optB88-vdW//rev-vdW-DF2 predicts that the reaction SiH4* → SiH3* + H* on Ni-terminated δ-Ni2Si(100) (axes b < a < c) precovered with 5.7 CO per nm² (1.05 nm² cell) (remark: the same calculation in rev-vdW-DF2 missed its lab check on clean surfaces' barriers; the layer rearranges into a higher form than its reference, and a lower one may exist; no saddle was found on the path) has an energy of the proposed path's top above the separately adsorbed products of 0.01 eV, an energy of the proposed path's top relative to the gas-phase reactant of -1.18 eV and an energy of the proposed path's top less that on the clean surface, both relative to the gas of 0.27 eV.

optB88-vdW//rev-vdW-DF2 predicts that dissociation of adsorbed H2 into 2 adsorbed H on Ru(10-15) precovered with 1.8 2,3-dimethylbutadiene per nm² (1.69 nm² cell, dmbd: 2,3-dimethylbutadiene) (remark: the same calculation in rev-vdW-DF2 missed its lab check on clean surfaces' barriers; no saddle was found on the path) has an energy of the proposed path's top above the separately adsorbed products of 0.71 eV and an energy of the proposed path's top relative to the gas-phase reactant of -0.48 eV.

RPBE//rev-vdW-DF2 gives the dissociation of adsorbed Si2H6 into adsorbed SiH3SiH2 and H on the Cl-covered, Si-terminated TaSi2(10-12) surface (9.2 Cl nm⁻²) (1.53 nm² cell) (remark: the surface itself rearranges; the layer rearranges into a higher form than its reference, and a lower one may exist; the layer has a lower arrangement that the search missed; counts from the reactant's rearranged layer; the top may be too high, as its layer is in a higher form than the reactant's; may include a further rebuilding of the surface; the layer is metastable; no saddle was found on the path) an energy of the proposed path's top above the separately adsorbed products of 1.02 eV.

optB88-vdW//rev-vdW-DF2 gives dissociation of adsorbed SiH2Cl2 into SiHCl2* and H* on the Ni/Si-terminated (111) surface of NiSi at a Cp precoverage of 1.9 nm⁻² (1.54 nm² cell) (remark: the same calculation in rev-vdW-DF2 missed its lab check on clean surfaces' barriers; getting through the layer probably has a higher barrier; no saddle, as the path falls straight to the products) an energy of the proposed path's top above the separately adsorbed products of 1.47 eV and an energy of the proposed path's top relative to the gas-phase reactant of -0.49 eV.